Calculated properties

Q: What does rev-vdW-DF2 give for Rh<sub>2</sub>CoAl<sub>4</sub> (R-3m)?
A: The enthalpy of formation is -0.77 eV/atom.

Task: estimate the DFT (PBEsol) result for CoSnCl<sub>4</sub>F<sub>2</sub> (P-1).
Answer: enthalpy of formation -1.21 eV/atom

Task: estimate the DFT (r2SCAN) result for PtPd<sub>6</sub>Cu (Fm-3m).
Answer: enthalpy of formation -0.06 eV/atom

Task: estimate the AM05 result for Hf2FeCu (Fm-3m).
Answer: enthalpy of formation -0.21 eV/atom

Q: What does MS-B86bl give for Zr<sub>2</sub>As (I4/mmm)?
A: The enthalpy of formation is -0.96 eV/atom.

Task: estimate the hybrid DFT (HSE06) result for Sn4Si3Ge (Cm).
Answer: enthalpy of formation 0.11 eV/atom

Q: What does DFT (PBEsol) give for Ba2Au2SnAs (P-6m2)?
A: The enthalpy of formation is -0.81 eV/atom.

Q: What does r²SCAN+SOC give for CaMgInZn<sub>3</sub> (I4/mmm)?
A: The enthalpy of formation is -0.11 eV/atom.

Task: estimate the DFT (r2SCAN) result for Ag2Co5 (I4/mmm) (remark: doubtful: it relaxed to a cell whose proportions differ from the given one's by over 8%).
Answer: enthalpy of formation 0.12 eV/atom

Q: What does DFT (PBEsol) give for MgZnGa4O8 (F-43m)?
A: The enthalpy of formation is -2.07 eV/atom.

Task: estimate the SCAN+rVV10 result for Sn<sub>2</sub>SeS<sub>3</sub> (R-3m).
Answer: enthalpy of formation -0.47 eV/atom

Q: What does PET-OMAD-S+D3(BJ) (machine-learned potential) give for Hg<sub>5</sub>SSe<sub>2</sub>Te<sub>2</sub> (R3m)?
A: The enthalpy of formation is -0.09 eV/atom.

Q: What does SCAN give for GaAl<sub>3</sub>P<sub>3</sub>As (Pmm2) (remark: doubtful: it includes the strain energy of another functional's geometry)?
A: The enthalpy of formation is -0.63 eV/atom.

Task: estimate the r²SCAN+D3(BJ) result for TiZrP2O (C2/m).
Answer: enthalpy of formation -1.71 eV/atom

Task: estimate the DFT (r2SCAN) result for AgRhPt2Al4 (P4mm).
Answer: enthalpy of formation -0.79 eV/atom

Task: estimate the r²SCAN+rVV10 result for In4Al3GaO12 (P-1).
Answer: enthalpy of formation -2.45 eV/atom

Q: What does rMS-RPBEl give for GaAl<sub>3</sub>PAs<sub>3</sub> (Cm)?
A: The enthalpy of formation is -0.51 eV/atom.

Task: estimate the AM05 result for Mn<sub>4</sub>Rh<sub>4</sub>BiSb<sub>3</sub> (P-43m) (remark: doubtful: it includes the strain energy of another functional's geometry).
Answer: enthalpy of formation -0.10 eV/atom

Task: estimate the PET-OMAD-S (machine-learned potential) result for LaPd<sub>4</sub>Zn (F-43m).
Answer: enthalpy of formation -0.55 eV/atom

Q: What does hybrid DFT (HSE06) give for TiHf<sub>2</sub>S<sub>2</sub>Se<sub>4</sub> (C2) (remark: doubtful: it includes the strain energy of another functional's geometry)?
A: The enthalpy of formation is -1.50 eV/atom.

Task: estimate the optB86b-vdW result for Heusler HfPd2Sn (Fm-3m).
Answer: enthalpy of formation -0.71 eV/atom

Q: What does DFT (PBEsol) give for CeTeCl (P4/nmm)?
A: The enthalpy of formation is -1.76 eV/atom.

Task: estimate the HSE06+D3(BJ) result for Nb<sub>3</sub>MoS<sub>8</sub> (R3m).
Answer: enthalpy of formation -1.21 eV/atom

Task: estimate the DFT-LDA result for LiCdBi (F-43m).
Answer: enthalpy of formation -0.28 eV/atom

Task: estimate the TPSS result for CoPdSn<sub>4</sub> (P4/mmm) (remark: doubtful: it includes the strain energy of another functional's geometry).
Answer: enthalpy of formation -0.25 eV/atom

Task: estimate the SevenNet-l3i5 (machine-learned potential) result for K<sub>2</sub>H<sub>2</sub>SSe (Pm).
Answer: enthalpy of formation -0.73 eV/atom

Q: What does PBEsol+D3(BJ) give for aluminum arsenate (P2<sub>1</sub>) (remark: doubtful: it includes the strain energy of another functional's geometry)?
A: The enthalpy of formation is -1.98 eV/atom.
Measurements on AlAsO4 (P3121) find a formation enthalpy of -1431.1 kJ/mol (298.15 K).

Task: estimate the DFT (r2SCAN) result for AuK4RbSb2 (R-3m).
Answer: enthalpy of formation -0.61 eV/atom

Q: What does PET-MAD-S 1.6 (machine-learned potential) give for ZrVC (I-42d)?
A: The enthalpy of formation is -0.48 eV/atom.

Q: What does DFT (r2SCAN) give for CdZnSi<sub>2</sub>Sb<sub>3</sub>P (P1)?
A: The enthalpy of formation is -0.05 eV/atom.

Q: What does hybrid DFT (HSE06) give for Y<sub>2</sub>Ag<sub>2</sub>Se<sub>3</sub>S (Cm)?
A: The enthalpy of formation is -1.46 eV/atom.

Task: estimate the DFT-LDA result for SrBi<sub>2</sub>S<sub>4</sub> (R-3m).
Answer: enthalpy of formation -0.96 eV/atom